Formula  Symmetry  System  Method  Remark  Isotropic ¹⁸¹Ta hyperfine coupling a [MHz]
monoclinic hafnia  P2_1/c  H in an interstitial position next to a Ta atom occupying a Hf lattice site, charge -1, spin 1/2, about C1 symmetry, nucleus: Ta with 1 H at 1.79 Å and 7 O at 2.07 to 2.31 Å, part of the defect and with the most spin  hybrid DFT (HSE06)  transition-metal guests' couplings missed their lab check; much of the isotropic part may be the PAW potential's error; the PAW potential made test molecules' isotropic parts too large; the orbital term is left out, and may be large; the isotropic part lacks core polarization; in a test radical the isotropic part was over 25% off the all-electron value  -519